Simulation summary

CaNiGe in P4/nmm, No. 129; r2SCAN meta-GGA; unscreened Drude ħω_p: 4.20 eV; minimum unscreened plasma energy over polarizations: 2.74 eV; position of the lowest plasmon resonance: 14.16 eV; solar absorptance of an opaque sample: 48 %; T_lum (film thickness 10 nm): 35 %; width of the hyperbolic frequency range: 0.00 eV
ScZrSnC in P63mc, No. 186; r2SCAN meta-GGA; unscreened Drude ħω_p: 3.66 eV; minimum unscreened plasma energy over polarizations: 1.11 eV; position of the lowest plasmon resonance: 15.34 eV; solar absorptance of an opaque sample: 46 %; T_lum (film thickness 10 nm): 27 %; width of the hyperbolic frequency range: 0.08 eV
NbV2Al2 in C2/m, No. 12; r2SCAN meta-GGA; unscreened Drude ħω_p: 3.30 eV; minimum unscreened plasma energy over polarizations: 2.43 eV; position of the lowest plasmon resonance: 18.67 eV; solar absorptance of an opaque sample: 42 %; T_lum (film thickness 10 nm): 21 %; width of the hyperbolic frequency range: 0.00 eV
Ta2Pt9In in P4/mmm, No. 123; r2SCAN meta-GGA; unscreened Drude ħω_p: 2.33 eV; minimum unscreened plasma energy over polarizations: 1.82 eV; solar absorptance of an opaque sample: 43 %; T_lum (film thickness 10 nm): 12 %; width of the hyperbolic frequency range: 0.00 eV; average interband ε₂ between 800 and 2500 nm: 29
W2Mo in C2/m; r2SCAN meta-GGA; unscreened Drude ħω_p: 7.46 eV; position of the lowest plasmon resonance: 10.58 eV; solar absorptance of an opaque sample: 37 %; T_lum (film thickness 10 nm): 16 %; width of the hyperbolic frequency range: 0.00 eV; average interband ε₂ between 800 and 2500 nm: 21
TiRhCuIn in F-43m, No. 216; r2SCAN meta-GGA; unscreened Drude ħω_p: 3.70 eV; position of the lowest plasmon resonance: 13.51 eV; solar absorptance of an opaque sample: 47 %; T_lum (film thickness 10 nm): 24 %; average interband ε₂ between 800 and 2500 nm: 21
Pd5SnP in P4/mmm, No. 123; r2SCAN meta-GGA; unscreened Drude ħω_p: 4.59 eV; minimum unscreened plasma energy over polarizations: 4.46 eV; position of the lowest plasmon resonance: 16.44 eV; LSPR quality factor −ε′/ε″ (λ = 633 nm): 0.12; solar absorptance of an opaque sample: 40 %; T_lum (film thickness 10 nm): 22 %
LiRhSn4 in I4/mcm, No. 140; r2SCAN meta-GGA; unscreened Drude ħω_p: 3.37 eV; minimum unscreened plasma energy over polarizations: 2.30 eV; position of the lowest plasmon resonance: 14.48 eV; LSPR quality factor −ε′/ε″ (λ = 633 nm): 0.16; solar absorptance of an opaque sample: 37 %; T_lum (film thickness 10 nm): 17 %
YbBi2 in Cmcm, No. 63; r²SCAN+rVV10; unscreened Drude ħω_p: 4.47 eV; minimum unscreened plasma energy over polarizations: 2.03 eV; position of the lowest plasmon resonance: 14.01 eV; LSPR quality factor −ε′/ε″ (λ = 633 nm): 0.40; solar absorptance of an opaque sample: 34 %; T_lum (film thickness 10 nm): 27 %
Mo3Sb7 in Im-3m; r2SCAN meta-GGA; unscreened Drude ħω_p: 2.32 eV; solar absorptance of an opaque sample: 52 %; T_lum (film thickness 10 nm): 15 %; average interband ε₂ between 800 and 2500 nm: 9.1
Zr2Ru5GaB2 in P4/mbm, No. 127; r2SCAN meta-GGA; unscreened Drude ħω_p: 3.49 eV; minimum unscreened plasma energy over polarizations: 2.67 eV; position of the lowest plasmon resonance: 14.33 eV; solar absorptance of an opaque sample: 48 %; T_lum (film thickness 10 nm): 24 %; width of the hyperbolic frequency range: 0.00 eV
SrAuAl in P213; r2SCAN meta-GGA; unscreened Drude ħω_p: 2.56 eV; position of the lowest plasmon resonance: 9.85 eV; LSPR quality factor −ε′/ε″ (λ = 633 nm): 0.32; solar absorptance of an opaque sample: 42 %; T_lum (film thickness 10 nm): 29 %; average interband ε₂ between 800 and 2500 nm: 33
CuPd3Se6 in R3; r2SCAN meta-GGA; unscreened Drude ħω_p: 2.77 eV; minimum unscreened plasma energy over polarizations: 2.54 eV; position of the lowest plasmon resonance: 19.49 eV; LSPR quality factor −ε′/ε″ (λ = 633 nm): 0.21; solar absorptance of an opaque sample: 36 %; T_lum (film thickness 10 nm): 22 %
Ta6Ni16Si7 in Fm-3m, No. 225; r2SCAN meta-GGA; unscreened Drude ħω_p: 1.76 eV; solar absorptance of an opaque sample: 43 %; T_lum (film thickness 10 nm): 19 %; average interband ε₂ between 800 and 2500 nm: 44
Mg14NiZn in P-6m2; r2SCAN meta-GGA; unscreened Drude ħω_p: 5.33 eV; position of the lowest plasmon resonance: 11.32 eV; LSPR quality factor −ε′/ε″ (λ = 633 nm): 1.7; solar absorptance of an opaque sample: 17 %; T_lum (film thickness 10 nm): 17 %; width of the hyperbolic frequency range: 0.00 eV
SrRh2SnAs in P4/nmm, No. 129; r2SCAN meta-GGA; unscreened Drude ħω_p: 3.89 eV; minimum unscreened plasma energy over polarizations: 3.27 eV; position of the lowest plasmon resonance: 13.48 eV; LSPR quality factor −ε′/ε″ (λ = 633 nm): 0.23; solar absorptance of an opaque sample: 41 %; T_lum (film thickness 10 nm): 36 %
LaMg3 in Fm-3m; r2SCAN meta-GGA; unscreened Drude ħω_p: 4.13 eV; position of the lowest plasmon resonance: 10.85 eV; interband threshold energy E_ib: 0.41 eV; solar absorptance of an opaque sample: 41 %; T_lum (film thickness 10 nm): 16 %; average interband ε₂ between 800 and 2500 nm: 19
BaMgAg in Pnma; r2SCAN meta-GGA; unscreened Drude ħω_p: 3.15 eV; minimum unscreened plasma energy over polarizations: 2.43 eV; position of the lowest plasmon resonance: 8.25 eV; LSPR quality factor −ε′/ε″ (λ = 633 nm): 0.76; solar absorptance of an opaque sample: 35 %; T_lum (film thickness 10 nm): 40 %
Y3Sb2S in Immm; r²SCAN+rVV10; unscreened Drude ħω_p: 3.87 eV; minimum unscreened plasma energy over polarizations: 3.60 eV; position of the lowest plasmon resonance: 1.13 eV; transparency window width above the plasmon energy: 0.00 eV; solar absorptance of an opaque sample: 62 %; T_lum (film thickness 10 nm): 43 %
CaLa3Y3Se8 in R-3m; r²SCAN+rVV10; unscreened Drude ħω_p: 3.96 eV; minimum unscreened plasma energy over polarizations: 3.87 eV; position of the lowest plasmon resonance: 1.72 eV; transparency window width above the plasmon energy: 0.00 eV; solar absorptance of an opaque sample: 61 %; T_lum (film thickness 10 nm): 82 %
Sc4C2SbTe in P-6m2, No. 187; r2SCAN meta-GGA; unscreened Drude ħω_p: 3.68 eV; minimum unscreened plasma energy over polarizations: 0.40 eV; position of the lowest plasmon resonance: 6.14 eV; solar absorptance of an opaque sample: 50 %; T_lum (film thickness 10 nm): 33 %; width of the hyperbolic frequency range: 0.22 eV
NbIr7 in Fm-3m; r2SCAN meta-GGA; unscreened Drude ħω_p: 7.44 eV; LSPR quality factor −ε′/ε″ (λ = 633 nm): 0.21; solar absorptance of an opaque sample: 28 %; T_lum (film thickness 10 nm): 9 %; average interband ε₂ between 800 and 2500 nm: 57
Sc2PtIn in P4/mmm; r2SCAN meta-GGA; unscreened Drude ħω_p: 4.73 eV; minimum unscreened plasma energy over polarizations: 4.57 eV; position of the lowest plasmon resonance: 11.85 eV; LSPR quality factor −ε′/ε″ (λ = 633 nm): 0.09; solar absorptance of an opaque sample: 45 %; T_lum (film thickness 10 nm): 34 %
MgFe4Al8 in I4/mmm, No. 139; r2SCAN meta-GGA; unscreened Drude ħω_p: 4.36 eV; minimum unscreened plasma energy over polarizations: 3.33 eV; position of the lowest plasmon resonance: 17.50 eV; LSPR quality factor −ε′/ε″ (λ = 633 nm): 0.00; solar absorptance of an opaque sample: 43 %; T_lum (film thickness 10 nm): 29 %
SrTa2Ir2 in I4/mmm, No. 139; r2SCAN meta-GGA; unscreened Drude ħω_p: 3.87 eV; minimum unscreened plasma energy over polarizations: 2.84 eV; position of the lowest plasmon resonance: 14.64 eV; solar absorptance of an opaque sample: 51 %; T_lum (film thickness 10 nm): 33 %; width of the hyperbolic frequency range: 0.00 eV
Ca2YPd2 in P4/mbm; r2SCAN meta-GGA; unscreened Drude ħω_p: 2.80 eV; minimum unscreened plasma energy over polarizations: 2.58 eV; position of the lowest plasmon resonance: 9.76 eV; LSPR quality factor −ε′/ε″ (λ = 633 nm): 0.28; solar absorptance of an opaque sample: 43 %; T_lum (film thickness 10 nm): 36 %
WAl14 in P42/mnm, No. 136; r2SCAN meta-GGA; unscreened Drude ħω_p: 4.40 eV; minimum unscreened plasma energy over polarizations: 4.07 eV; position of the lowest plasmon resonance: 16.81 eV; LSPR quality factor −ε′/ε″ (λ = 633 nm): 0.52; solar absorptance of an opaque sample: 23 %; T_lum (film thickness 10 nm): 8 %
HoHg3 in P63/mmc, No. 194; r2SCAN meta-GGA; unscreened Drude ħω_p: 5.38 eV; minimum unscreened plasma energy over polarizations: 5.27 eV; position of the lowest plasmon resonance: 9.40 eV; LSPR quality factor −ε′/ε″ (λ = 633 nm): 1.1; solar absorptance of an opaque sample: 28 %; T_lum (film thickness 10 nm): 30 %
Sr3Ni2Sn4 in C2/m, No. 12; r2SCAN meta-GGA; unscreened Drude ħω_p: 2.97 eV; minimum unscreened plasma energy over polarizations: 2.06 eV; position of the lowest plasmon resonance: 11.88 eV; solar absorptance of an opaque sample: 50 %; T_lum (film thickness 10 nm): 33 %; width of the hyperbolic frequency range: 0.00 eV
CsCl-type NpAs; r2SCAN meta-GGA; unscreened Drude ħω_p: 4.06 eV; position of the lowest plasmon resonance: 15.77 eV; solar absorptance of an opaque sample: 50 %; T_lum (film thickness 10 nm): 28 %; average interband ε₂ between 800 and 2500 nm: 23
SmNiZn in P-62m, No. 189; r2SCAN meta-GGA; unscreened Drude ħω_p: 3.74 eV; minimum unscreened plasma energy over polarizations: 3.22 eV; position of the lowest plasmon resonance: 13.32 eV; LSPR quality factor −ε′/ε″ (λ = 633 nm): 0.16; solar absorptance of an opaque sample: 36 %; T_lum (film thickness 10 nm): 22 %
Y5Al2Bi in I4/mcm, No. 140; r2SCAN meta-GGA; unscreened Drude ħω_p: 1.95 eV; position of the lowest plasmon resonance: 13.21 eV; LSPR quality factor −ε′/ε″ (λ = 633 nm): 0.14; solar absorptance of an opaque sample: 48 %; T_lum (film thickness 10 nm): 37 %; width of the hyperbolic frequency range: 0.00 eV